Computed values

At the r2SCAN+rVV10 level, P (Cmce) (black-phosphorus-type structure, axes a < c < b, in shear on (010) along [101], other stresses relaxed) shows a gap between the layers (at 14% shear strain) of 3.286 Å, a gap between the layers (at 15.8% shear strain) of 3.305 Å and a gap between the layers (at 17.5% shear strain) of 3.323 Å.